Simulation summary

1. metal-ferroelectric-metal stack of (001)-oriented P4mm PbTiO<sub>3</sub> and Pt(001) electrodes at zero bias, 17 cation planes thick, ending in PbO, at -2% biaxial strain, fcc Pt strained to fit the film, abrupt single-domain model, at the interface that the polarization points toward: r2SCAN+rVV10 (remark: not checked against measurements) Pb(film)–Pt(electrode) contacts per unit interface area 6.9 per nm², shortest contact distance between film Pb and electrode Pt atoms 2.64 Å, mean contact distance d(Pb_film–Pt_electrode) 2.64 Å